DFT results

PtPdCo<sub>4</sub> intermetallic (R-3m, #166); PET-OMat-S (machine-learned potential); lowest Γ-point phonon frequency excluding acoustic modes (imaginary reported as negative) -76.91 cm^-1
CsCl-type CsBr; AM05; cell volume per atom 40.7 Å^3/atom
NiV<sub>2</sub> intermetallic (Fm-3m, #225); SevenNet-l3i5 (machine-learned potential); E<sub>f</sub> 0.46 eV atom⁻¹
Zr<sub>4</sub>CoAu intermetallic (I422, #97); DFT (PBE); cell volume per atom 19.8 Å^3/atom
TiTaSi<sub>4</sub> (titanium tantalum silicide) (F222, #22), (010) in-plane biaxial strain of +2%; DFT-LDA; cell volume per atom 14.3 Å^3/atom
FeCrSiGe (P2<sub>1</sub>, #4); DFT-LDA (remark: doubtful: it includes the strain energy of another functional's geometry); E<sub>f</sub> -0.22 eV atom⁻¹
SiPbN<sub>2</sub>F<sub>2</sub> (Cmmm, #65), 7.5 GPa; DFT (PBE); calculated band-gap energy 0.00 eV
SnTiI<sub>8</sub> (tin titanium iodide) (P2, #3); PET-OMAD-S+D3(BJ) (machine-learned potential) (remark: without LO-TO splitting); top zone-centre optical mode 260 cm^-1